Calculated properties

Crystal; Symmetry; Functional; Average volume per atom [Å³ per atom]
Ti2InN; R-3m; PET-OMat-S (machine-learned potential); 14.7
Ta6Al7; R-3m; PET-OMat-S (machine-learned potential); 16.3
Zn3Cd5SeTe7; Pmm2; Stillinger-Weber (force field); 31.0
Ag5Cu4; P-3m1; SevenNet-0 (machine-learned potential); 15.6
Hf5In3; P4/mmm; DFT-r2SCAN; 21.8
Pt4GaSn; P4/mmm; MACE-MPA-0 (machine-learned potential); 18.3
CdYCu; P-62m; DFT-PBEsol; 20.0
Ta4Te7S; Pm; rev-vdW-DF2; 25.8